DFT results

NbMoCN(11-20) slab (P3m1, no. 156), t_film = 8.8 Å by DFT-PBE => mean distance to the nearest neighbour 2.106 Å, distance between the film's outermost nuclei 7.154 Å, shortest distance between two atoms 2.026 Å
Hg2STe (R3m), (11-20) surface, 8.8 Å film by DFT-PBEsol => mean distance to the nearest neighbour 2.560 Å, distance between the film's outermost nuclei 7.518 Å, shortest distance between two atoms 2.478 Å
SnPtTe4(100) slab (C2/m, no. 12), t_film = 21.9 Å by DFT-PBEsol => mean distance to the nearest neighbour 2.752 Å, distance between the film's outermost nuclei 19.60 Å, shortest distance between two atoms 2.687 Å
ordered AlTe0.5Se0.5 (R3m, no. 160), atomically thin sheet, 3L by PBE+D3(BJ) => mean distance to the nearest neighbour 2.549 Å, height between the outermost atoms 21.61 Å, mean spacing of the layers 8.298 Å
WSi2, (001) film, about 12 Å thick, with Ge for the outermost Si by DFT-PBEsol => mean distance to the nearest neighbour 2.604 Å, height between the outermost atoms 10.69 Å, distance from a replaced site to the nearest atom of the rest of the film 2.701 Å
ordered Mg0.5Zn0.5O, slab model of the (110) surface, approx. thickness: 8 Å, orientation: {100} (parent cubic basis), substitution: Ge for outermost Zn by DFT-PBEsol => mean distance to the nearest neighbour 2.092 Å, height between the outermost atoms 7.312 Å, distance from a replaced site to the nearest atom of the rest of the film 2.178 Å
WSeS (P-3m1), sheet, 2 layers by PBE+D3(BJ) => mean distance to the nearest neighbour 2.454 Å, height between the outermost atoms 9.577 Å, mean spacing of the layers 6.374 Å
In5GaTe4Se2, atomically thin sheet by DFT-PBEsol => mean distance to the nearest neighbour 2.676 Å, height between the outermost atoms 5.695 Å, lattice constant a 4.142 Å, lattice constant b 21.42 Å, mean distance from Se to its 3 nearest neighbours 2.627 Å, mean distance from Te to its 3 nearest neighbours 2.795 Å
InSbSeTe2 (R3m, no. 160), atomically thin sheet, 2L by r²SCAN+D3(BJ) => mean distance to the nearest neighbour 2.922 Å, height between the outermost atoms 16.77 Å, mean spacing of the layers 9.999 Å
magnesium germanium nitride(11-20) slab (P3m1, no. 156), t_film = 4.9 Å by DFT-PBE => mean distance to the nearest neighbour 1.871 Å, distance between the film's outermost nuclei 3.545 Å, shortest distance between two atoms 1.761 Å
B32 LiCd(111) slab, t_film = 7.6 Å by DFT-PBEsol => mean distance to the nearest neighbour 2.792 Å, distance between the film's outermost nuclei 6.304 Å, shortest distance between two atoms 2.750 Å
PtAsBr (P3m1, no. 156), atomically thin sheet, 1 ML by PBE+D3(BJ) => mean distance to the nearest neighbour 2.549 Å, height between the outermost atoms 3.084 Å, lattice constant a 3.589 Å
tetragonal BaFe2As2 (I4/mmm), (100) surface, 9.8 Å film by DFT-PBEsol (remark: doubtful) => mean distance to the nearest neighbour 2.472 Å, distance between the film's outermost nuclei 8.015 Å, shortest distance between two atoms 2.218 Å
WMoS2Se2 (Cm, no. 8), atomically thin sheet, 3L by r²SCAN+D3(BJ) => mean distance to the nearest neighbour 2.443 Å, height between the outermost atoms 16.15 Å, mean spacing of the layers 6.397 Å
TaSSe (P63mc, no. 186), atomically thin sheet, 3L by PBE+D3(BJ) => mean distance to the nearest neighbour 2.511 Å, height between the outermost atoms 15.65 Å, mean spacing of the layers 6.199 Å
TaWMo(010) slab (Fmm2, no. 42), t_film = 11.5 Å by DFT-PBE => mean distance to the nearest neighbour 2.731 Å, distance between the film's outermost nuclei 9.264 Å, shortest distance between two atoms 2.689 Å
RuNi2Al3(100) slab (Cmmm, no. 65), t_film = 6.1 Å by DFT (r2SCAN) => mean distance to the nearest neighbour 2.473 Å, distance between the film's outermost nuclei 4.190 Å, shortest distance between two atoms 2.418 Å
hcp copper(10-11) slab, t_film = 9.8 Å by DFT-PBE => mean distance to the nearest neighbour 2.539 Å, distance between the film's outermost nuclei 8.062 Å, shortest distance between two atoms 2.523 Å
AlTaCSi(11-20) slab (R3m, no. 160), t_film = 4.6 Å by DFT-PBE => mean distance to the nearest neighbour 2.179 Å, distance between the film's outermost nuclei 3.195 Å, shortest distance between two atoms 2.028 Å
HfTaSi4(100) slab (Pmma, no. 51), t_film = 5.4 Å by DFT (LDA) => mean distance to the nearest neighbour 2.492 Å, distance between the film's outermost nuclei 3.852 Å, shortest distance between two atoms 2.339 Å
WMoN2 (Imm2), (100) surface, 7.1 Å film by DFT-PBEsol => mean distance to the nearest neighbour 2.108 Å, distance between the film's outermost nuclei 5.589 Å, shortest distance between two atoms 2.047 Å
ordered Ta0.5Nb0.5N(100) slab (Imm2, no. 44), t_film = 4.3 Å by DFT-PBEsol => mean distance to the nearest neighbour 2.071 Å, distance between the film's outermost nuclei 2.870 Å, shortest distance between two atoms 2.044 Å
ordered Cd0.5Zn0.5Te(11-20) slab (P3m1, no. 156), t_film = 6.6 Å by DFT (r2SCAN) => mean distance to the nearest neighbour 2.652 Å, distance between the film's outermost nuclei 4.987 Å, shortest distance between two atoms 2.576 Å
Ni2B (I4/mcm), (101) surface, 4.9 Å film by DFT-PBE => mean distance to the nearest neighbour 2.049 Å, distance between the film's outermost nuclei 3.534 Å, shortest distance between two atoms 2.047 Å